Calculated properties

* TaOs3Be8 (space group P3m1, no. 156): r2SCAN meta-GGA nearest neighbours (Be–Be) 2.13 Å, nearest neighbours (Os–Be) 2.47 Å, nearest neighbours (Ta–Be) 2.58 Å
* Li4Sr2CaAs4 (space group Immm): r2SCAN meta-GGA nearest neighbours (As–As) 2.52 Å, nearest neighbours (Li–Li) 2.66 Å, nearest neighbours (Li–As) 2.67 Å, nearest neighbours (Ca–As) 3.07 Å, nearest neighbours (Li–Sr) 3.14 Å
* Na3NdEr2S6 (space group C2/m): r2SCAN meta-GGA nearest neighbours (Er–S) 2.73 Å, nearest neighbours (Nd–S) 2.83 Å, nearest neighbours (Na–S) 2.86 Å
* Ca3Pd7P2 (space group Cmmm): r2SCAN meta-GGA nearest neighbours (Pd–P) 2.29 Å, nearest neighbours (Ca–Pd) 2.89 Å
* KCePdSe3 (space group P21/m, no. 11): r²SCAN+rVV10 nearest neighbours (Pd–Se) 2.48 Å, nearest neighbours (Ce–Se) 2.82 Å, nearest neighbours (K–Se) 3.33 Å
* Lu5Ge3 (space group P63/mcm, no. 193): r2SCAN meta-GGA nearest neighbours (Lu–Ge) 2.83 Å
* Y3RhZn2 (space group Cmmm, no. 65): r2SCAN meta-GGA nearest neighbours (Y–Rh) 2.98 Å, nearest neighbours (Y–Zn) 3.02 Å
* CaIn2P2 (space group R-3m, no. 166): r²SCAN+rVV10 nearest neighbours (In–P) 2.61 Å, nearest neighbours (Ca–P) 2.93 Å
* CaB9N (space group R-3m, no. 166): r2SCAN meta-GGA nearest neighbours (B–N) 1.51 Å, nearest neighbours (B–B) 1.72 Å, nearest neighbours (Ca–N) 2.24 Å
* BaCaNi4Si2 (space group P-6m2, no. 187): r2SCAN meta-GGA nearest neighbours (Ni–Si) 2.33 Å, nearest neighbours (Ca–Ni) 2.82 Å, nearest neighbours (Ba–Ni) 3.17 Å
* SnTeS4 (space group C2/m, no. 12): r²SCAN+rVV10 nearest neighbours (Sn–S) 2.58 Å, nearest neighbours (Te–S) 2.67 Å
* Y3Rh2Ge4 (space group C2/m, no. 12): r2SCAN meta-GGA nearest neighbours (Rh–Ge) 2.43 Å, nearest neighbours (Y–Ge) 2.93 Å